Simulation summary

According to HSE06+rVV10 on r2SCAN+rVV10 geometries, one Zr atom on a free-standing 1H-MoS2 sheet with an isolated Mo vacancy (remark: the same calculation in r2SCAN+rVV10 missed its lab check) has a −ΔE_ads at the most stable site, relative to the free atom of 15.06 eV and a most favorable site energy, adatom on the perfect sheet as reference of -11.93 eV.
According to r2SCAN meta-GGA, a Ga atom (bonded to 4 O; to 5 O without the defect; 2.40 Å from the defect) at an O vacancy (charge +2; the missing O was bonded to 2 In, 1 Ga and 1 Zn; nearest metals In at 2.1 Å, In at 2.3 Å, Ga at 2.4 Å, Zn at 2.9 Å and Ga at 3.3 Å) in a-InGaZnO (In:Ga:Zn = 3:1:2) (remark: such values missed their lab check; a learned potential made the glass; includes a lasting rearrangement of the glass) has a gallium-71 quadrupolar coupling C_Q of 12.1 MHz and an asymmetry η_Q of the quadrupole coupling tensor of 0.31.
According to RPBE on rescaled r2SCAN geometries, a freestanding (110) thin film (t = 1.09 nm) of Ir (Fm-3m) (slab of 8 atomic layers, ordered H adlayer (9.5 atoms/nm²) on the top surface, 300 K, transport along [1-10]) (remark: not checked against measurements) has a ballistic conductance per unit width for a Fermi level shift of -0.2 eV of 18.6 G₀/nm, a ballistic conductance per unit width for a Fermi level shift of -0.1 eV of 21.3 G₀/nm, a ballistic conductance per unit width for a Fermi level shift of +0.1 eV of 20.9 G₀/nm and a ballistic conductance per unit width for a Fermi level shift of +0.2 eV of 22.1 G₀/nm.
According to r2SCAN+rVV10, a C atom (bonded to 3 H and C) of intact adsorbed BuNH2 on a-HfO2 functionalized with OH at 6.7 groups/nm² (adsorption density 0.84 nm⁻²) (remark: one small patch, and a learned potential made the glass) has a carbon–hydrogen bond length of 1.09 Å, a d(C–C) of 1.52 Å and a height h above the top non-H atom of the adsorbate-free slab of 0.9 Å.
According to HISS, near-interfacial H_i defect in an a-HfO2/a-SiO2 stack (on the a-HfO2 side, 4.0 Å from interface 2, bonds: 1 O at charge +1, 3 Hf at charge -1, Fermi level at the valence band maximum of a-HfO2, chemical potential from H2 molecules) (remark: one site in one model; the H stays a proton, with its electrons on the stack's own atoms; not converged with the cell's size; not checked against measurements) has a formation energy of the defect with charge q = 0 of 1.72 eV.
At the scalar-relativistic CCSD(T) level, an isolated pair of neutral Mg and Sn atoms (lowest electronic state found, relative to the separate atoms) (remark: not checked against measurements) shows a pair potential V(r) at r = 2 Å of 2.108 eV, a pair potential V(r) at r = 2.2 Å of 0.460 eV and a pair potential V(r) at r = 2.4 Å of -0.337 eV.
According to r2SCAN on r2SCAN+rVV10 geometries, the reaction Si-H + H2O → Si-OH + H2 of one molecule with one Si-H bond in hydrogenated amorphous silicon nitride (SiN:H) with 20% H (modelled as Si44N62H26) (at one 1.48 Å bond picked for a low product, with the attacked Si bonded to 1 H and 3 N, and the leaving H to 1 Si) (remark: not checked against measurements; the glass is a bond-switching model) has a reactant complex energy with respect to the isolated molecule and the empty glass of -0.50 eV.
According to PBE0-D3(BJ)//ωB97X-D3(BJ), the gas-phase dissociation MoMeCl2 → MoMeCl + Cl (remark: not checked against measurements) has a 0 K bond dissociation energy of 4.06 eV.